1. MgCp2 adsorbed on α-quartz SiO2(0001) with 9.7 geminal silanols per nm², molecularly adsorbed at 0.70 per nm²: r²SCAN+rVV10 shortest nonbonded distance from adsorbate Mg to surface O 3.26 Å, largest change in Mg-C bond length on adsorption 0.028 Å